{"compound": "TaWVC3", "space_group": "R3", "method": "PBEsol", "density of states within about 0.2 eV of the Fermi level [states/eV per atom]": 0.769, "shear modulus (Hill average) [GPa]": 176.8, "Young's modulus (Hill average) [GPa]": 450.7, "elastic constant C11 [GPa]": 547.4, "elastic constant C12 [GPa]": 216.0, "elastic constant C13 [GPa]": 172.8}
{"compound": "LaScRh", "space_group": "P4/nmm, no. 129", "method": "PBEsol", "density of states within about 0.2 eV of the Fermi level [states/eV per atom]": 1.185, "Drude plasma energy (mean over directions) [eV]": 4.073, "Drude plasma energy (in the basal plane) [eV]": 3.540, "Drude plasma energy (along c) [eV]": 4.971, "resistivity times mean free path, ρλ (mean over directions) [10⁻¹⁶ Ω m²]": 10.79, "resistivity times mean free path, ρλ (in the basal plane) [10⁻¹⁶ Ω m²]": 12.83}
{"compound": "Ga3PSb2", "space_group": "P3m1, no. 156", "system": "+3% [0001]/[11-20] shear strain", "method": "LAK", "density of states within about 0.2 eV of the Fermi level [states/eV per atom]": 0.020}
{"compound": "orthorhombic SrCuO2", "system": "biaxially strained by -2% in the (010) plane", "method": "HSE06", "remark": "doubtful: a missing or small moment may come from starting with too little spin, or none", "density of states within about 0.2 eV of the Fermi level [states/eV per atom]": 0.130}
{"compound": "Nb2Rh", "space_group": "I4/mcm", "method": "PBEsol", "density of states within about 0.2 eV of the Fermi level [states/eV per atom]": 0.806, "shear modulus (Hill average) [GPa]": 66.85, "Young's modulus (Hill average) [GPa]": 182.0, "elastic constant C11 [GPa]": 315.6, "elastic constant C12 [GPa]": 180.5, "elastic constant C13 [GPa]": 151.3}
{"compound": "Li2Al", "space_group": "Cmmm", "method": "vdW-DF-C09", "density of states within about 0.2 eV of the Fermi level [states/eV per atom]": 0.287}
{"compound": "ErCu4In", "space_group": "F-43m", "method": "WC", "remark": "doubtful: differences from other cells or methods may come from unequal k-meshes, smearings or other settings", "density of states within about 0.2 eV of the Fermi level [states/eV per atom]": 3.132, "spin polarisation near the Fermi level [%]": -89.06}
{"compound": "Pd2B", "space_group": "C2/m", "system": "on the lattice of Ni2B", "method": "HSE06", "density of states within about 0.2 eV of the Fermi level [states/eV per atom]": 0.187}
{"compound": "tantalum disulfide", "space_group": "R-3m, no. 166", "system": "+6.75% [11-20]/[1-100] shear strain", "method": "HSE06+D3(BJ)", "remark": "doubtful: the k-mesh, or the interpolation on it, may be too coarse", "density of states within about 0.2 eV of the Fermi level [states/eV per atom]": 0.390}
{"compound": "Rh2CuSi2", "space_group": "P4/mbm, no. 127", "method": "HISS", "density of states within about 0.2 eV of the Fermi level [states/eV per atom]": 0.148}
{"compound": "ordered Mo0.5W0.5Al2", "space_group": "Cmmm, no. 65", "method": "HSE06", "density of states within about 0.2 eV of the Fermi level [states/eV per atom]": 0.654}
{"compound": "BaCrF6", "space_group": "R-3m, no. 166", "system": "(0001) biaxial strain, ε_∥ = +1%, ε_⊥ = 0", "method": "r²SCAN", "remark": "doubtful: the run may have ended in a false, metastable or unconverged electronic or spin state", "density of states within about 0.2 eV of the Fermi level [states/eV per atom]": 0.641, "spin polarisation near the Fermi level [%]": 100}
{"compound": "LaPtSi", "space_group": "I41md", "system": "-1.5% biaxial strain in the (001) plane", "method": "r²SCAN", "density of states within about 0.2 eV of the Fermi level [states/eV per atom]": 0.561, "mean in-plane stress, positive in tension [GPa]": -2.401}
{"compound": "Bi3GaO", "space_group": "Pm-3m, no. 221", "method": "TPSS", "density of states within about 0.2 eV of the Fermi level [states/eV per atom]": 0.889}
{"compound": "Ti4WCu3", "space_group": "P4/mmm, no. 123", "method": "PBEsol", "density of states within about 0.2 eV of the Fermi level [states/eV per atom]": 1.006, "spin polarisation near the Fermi level [%]": 0.16, "shear modulus (Hill average) [GPa]": 53.14, "Young's modulus (Hill average) [GPa]": 142.8, "elastic constant C11 [GPa]": 208.5, "elastic constant C12 [GPa]": 142.5}
{"compound": "Y3SbBi2", "space_group": "P-3m1, no. 164", "method": "PBEsol", "density of states within about 0.2 eV of the Fermi level [states/eV per atom]": 0.157, "shear modulus (Hill average) [GPa]": 34.03, "Young's modulus (Hill average) [GPa]": 86.20, "elastic constant C11 [GPa]": 104.9, "elastic constant C12 [GPa]": 32.03, "elastic constant C13 [GPa]": 47.83}